At the DFT-HSE06 level, rhombohedral W7Cr6 (space group R-3m) shows a mean density of states in a window of roughly ±0.4 eV centred on E_F of 0.728 states/eV per atom.

According to r²SCAN+rVV10, a neutral Si vacancy (12-fold site) in Mn6B2Si (space group Immm) (36-atom cell) has a mean density of states in a window of roughly ±0.4 eV centred on E_F of 0.712 states/eV per atom, a spin polarization P close to the Fermi level of 23.49 %, a total spin moment m_s of the cell of 39.11 μ_B and a highest spin moment of any atom of 2.100 μ_B.

According to DFT-PBEsol, tetragonal Ti5Pd3 (space group P4/mmm) has a mean density of states in a window of roughly ±0.4 eV centred on E_F of 0.923 states/eV per atom.

At the DFT-HSE06 level, a Sb_Bi center in cubic Y4Bi3 (space group I-43d) (1-in-12 replacement) shows a mean density of states in a window of roughly ±0.4 eV centred on E_F of 0.847 states/eV per atom.

At the DFT-HSE06 level, monoclinic scandium digermanide (ScGe2) (space group C2/c) shows a mean density of states in a window of roughly ±0.4 eV centred on E_F of 0.322 states/eV per atom.

At the SOGGA level, monoclinic Ta3MoAs3P (space group Cm) shows a mean density of states in a window of roughly ±0.4 eV centred on E_F of 0.379 states/eV per atom.

At the AM05 level, a neutral V_Al center (next to 10 Al and 2 Ni) in orthorhombic nickel trialuminide (NiAl3) (space group Pmmm) (32-atom simulation cell) shows a mean density of states in a window of roughly ±0.4 eV centred on E_F of 0.402 states/eV per atom.

At the r²SCAN+rVV10 level, a Pt_Co center (14-fold site) in triclinic Ru2RhCo2Al5 (space group P1) (1-in-6 replacement) shows a mean density of states in a window of roughly ±0.4 eV centred on E_F of 0.329 states/eV per atom.

At the SCAN level, rhombohedral NaRuBi2O6 (space group R3) shows a mean density of states in a window of roughly ±0.4 eV centred on E_F of 0.485 states/eV per atom.

At the DFT (LDA) level, monoclinic V6Cr5Al (space group C2/m) shows a mean density of states in a window of roughly ±0.4 eV centred on E_F of 0.919 states/eV per atom.

At the HSEsol level, a Sc_Y center (17-fold site) in tetragonal YSi3 (space group I4/mmm) (1-in-8 replacement) shows a mean density of states in a window of roughly ±0.4 eV centred on E_F of 0.306 states/eV per atom.

At the DFT-HSE06 level, B substituting for C (site 6 of 6) in HfNb7Al2C6 (space group P3m1) (4.17% B) shows a mean density of states in a window of roughly ±0.4 eV centred on E_F of 0.185 states/eV per atom.

At the DFT-PBEsol level, CrIr3 (space group Pm-3m) shows a mean density of states in a window of roughly ±0.4 eV centred on E_F of 0.754 states/eV per atom, a spin polarization P close to the Fermi level of 35.88 % and a highest spin moment of any atom of 1.632 μ_B.

According to DFT-PBEsol, monoclinic BaIr2Ga5 (space group C2/m) has a mean density of states in a window of roughly ±0.4 eV centred on E_F of 0.450 states/eV per atom.

At the HISS level, tetragonal Ni5Ga2Sb (space group I4/mmm) shows a mean density of states in a window of roughly ±0.4 eV centred on E_F of 0.343 states/eV per atom.

According to DFT (LDA), Hf2Cr3Si (space group P63/mmc) has a mean density of states in a window of roughly ±0.4 eV centred on E_F of 0.922 states/eV per atom.

At the r²SCAN+rVV10 level, a neutral V_Al center in Ti3AlN2 MAX phase (48-atom simulation cell) shows a mean density of states in a window of roughly ±0.4 eV centred on E_F of 0.532 states/eV per atom.

According to rSCAN, a neutral V_As center (next to 4 Al and 2 Ga) in triclinic GaAl6P3As4 (space group P-1) (28-atom simulation cell) has a mean density of states in a window of roughly ±0.4 eV centred on E_F of 0.198 states/eV per atom.

At the DFT-HSE06 level, tetragonal Pd2Au (space group I4/mmm) shows a mean density of states in a window of roughly ±0.4 eV centred on E_F of 0.697 states/eV per atom.

According to EV93, a P_N center in cubic Ca3GaN (space group Pm-3m) (1-in-7 replacement) (remark: doubtful: the average over energy may be far from the value at the Fermi level itself, and can even change the other way) has a mean density of states in a window of roughly ±0.4 eV centred on E_F of 0.668 states/eV per atom.

According to r²SCAN+rVV10, a neutral Al vacancy in TiVAl2 (space group I4/mmm) (36-atom cell) has a mean density of states in a window of roughly ±0.4 eV centred on E_F of 0.685 states/eV per atom.

At the DFT-r2SCAN level, tetragonal Ca2InBi5 (space group I4/mmm) shows a mean density of states in a window of roughly ±0.4 eV centred on E_F of 0.470 states/eV per atom.

At the r²SCAN+rVV10 level, Na substituting for Hf in HfTe3 (space group P21/m) (1 in 8) shows a mean density of states in a window of roughly ±0.4 eV centred on E_F of 0.338 states/eV per atom.

According to DFT-r2SCAN, CuCoAs (space group P4/nmm) has a mean density of states in a window of roughly ±0.4 eV centred on E_F of 0.578 states/eV per atom, a spin polarization P close to the Fermi level of 21.24 % and a highest spin moment of any atom of 0.620 μ_B.

According to DFT (LDA), a Te_As center (site 2 of 2) in trigonal B3N2As (space group P3m1) (1-in-8 replacement) (remark: doubtful) has a mean density of states in a window of roughly ±0.4 eV centred on E_F of 0.161 states/eV per atom.

At the DFT-PBEsol level, a Ni_Co center in cubic TiNbMoCo (space group F-43m) (1-in-8 replacement) shows a mean density of states in a window of roughly ±0.4 eV centred on E_F of 0.773 states/eV per atom.

At the optPBE-vdW level, a neutral V_Fe center (next to 6 Co and 6 Ni) in orthorhombic Fe2Co2PtNi3 (space group Pmm2) (32-atom simulation cell) shows a mean density of states in a window of roughly ±0.4 eV centred on E_F of 0.982 states/eV per atom, a spin polarization P close to the Fermi level of -52.41 %, a total spin moment m_s of the cell of 42.01 μ_B and a highest spin moment of any atom of 2.878 μ_B.

According to DFT-HSE06, a neutral N vacancy (next to 3 Cr and 3 V) in CrV2WN4 (space group P-6m2) (32-atom cell) has a mean density of states in a window of roughly ±0.4 eV centred on E_F of 0.262 states/eV per atom.

According to r²SCAN+rVV10, NbMoS2Se2 (space group P3m1) has a mean density of states in a window of roughly ±0.4 eV centred on E_F of 0.383 states/eV per atom.

At the DFT-r2SCAN level, an Ag_Hf center (13-fold site) in tetragonal Hf5Te4 (space group I4/m) (1-in-15 replacement) shows a mean density of states in a window of roughly ±0.4 eV centred on E_F of 0.574 states/eV per atom.

At the DFT-PBEsol level, a neutral V_Ti center (site 4 of 4) in tetragonal Ti3Ru2 (space group P4/mmm) (40-atom simulation cell) shows a mean density of states in a window of roughly ±0.4 eV centred on E_F of 0.580 states/eV per atom.

According to DFT-r2SCAN, a neutral Se_Ag center in monoclinic Y4AgSeS2 (space group P2/m) (32-atom simulation cell) has a mean density of states in a window of roughly ±0.4 eV centred on E_F of 0.467 states/eV per atom.